Calculated properties

1. rhombohedral TaBiBa₂O₆, Ag-on-Bi substitution, 1 in 4: BLYP (remark: doubtful: the moment doesn't fit the electron count, so bands are partly filled on this k-mesh) net spin moment of the cell 1.065 μB, largest spin moment on one atom 0.418 μB
2. monoclinic ScNa₂SbTe₄ (No. 10), Ti-on-Sb substitution, 1 in 4: DFT (PBEsol) net spin moment of the cell 1 μB, largest spin moment on one atom 0.832 μB
3. rhombohedral MgK₂C₂O₆ (No. 166), neutral H interstitial defect, 33-atom cell: DFT (PBEsol) net spin moment of the cell 1 μB
4. tetragonal ZnBa₂N₂ (No. 139), neutral O interstitial defect, 25-atom cell: r2SCAN+rVV10 net spin moment of the cell 2 μB, largest spin moment on one atom 0.266 μB
5. Ga2Ti2O7 (P21/c), Cd substituting for Ga, 1 in 8: DFT (PBEsol) (remark: doubtful: the moment doesn't fit the electron count, so bands are partly filled on this k-mesh) net spin moment of the cell 0.779 μB, largest spin moment on one atom 0.206 μB
6. zircon VLuO₄, Er-on-vanadium substitution, 1 in 6: DFT (PBEsol) net spin moment of the cell 3 μB, largest spin moment on one atom 2.833 μB
7. trigonal BiHgCsF₆ (No. 149), neutral F monovacancy, 27-atom cell: DFT (r2SCAN) net spin moment of the cell 1 μB
8. trigonal Al₆As₅Sb (No. 156), neutral As monovacancy (site 2 of 5), 48-atom cell: DFT (r2SCAN) (remark: doubtful: the moment doesn't fit the electron count, so bands are partly filled on this k-mesh) net spin moment of the cell 0.778 μB, largest spin moment on one atom 0.064 μB
9. orthorhombic perovskite MnLaO₃, Ni-on-Mn substitution, 1 in 8: DFT (PBEsol) (remark: doubtful: the moment doesn't fit the electron count, so bands are partly filled on this k-mesh) net spin moment of the cell 27.52 μB, largest spin moment on one atom 3.272 μB
10. beta-InSe, Sr-on-In substitution, 1 in 16: CAM-B3LYP net spin moment of the cell 1 μB, largest spin moment on one atom 0.277 μB
11. tetragonal MnSe (No. 129), Bi-on-Se substitution, 1 in 16: SOGGA (remark: doubtful) net spin moment of the cell 0.341 μB, largest spin moment on one atom 3.852 μB
12. cubic Sc₂SrO₄ (No. 227), Cd-on-Sc substitution, 1 in 8: DFT (r2SCAN) net spin moment of the cell 1 μB, largest spin moment on one atom 0.180 μB
13. tetragonal Ag₂NaAsO₄ (No. 121), Si-on-As substitution, 1 in 4: mTASK net spin moment of the cell 1 μB, largest spin moment on one atom 0.110 μB
14. monoclinic Bi₂SrO₄ (No. 12), As-on-O substitution (site 3 of 4), 1 in 16: rVV10 net spin moment of the cell 1 μB, largest spin moment on one atom 0.423 μB
15. 2H-NiBaO₃ (No. 194), Mo-on-Ni substitution, 25% Mo: AM05 net spin moment of the cell 1.998 μB, largest spin moment on one atom 1.318 μB
16. α′-Ga₂S₃ (No. 9), Ta-on-Ga substitution (site 2 of 2), 1 in 12: DFT (r2SCAN) net spin moment of the cell 2 μB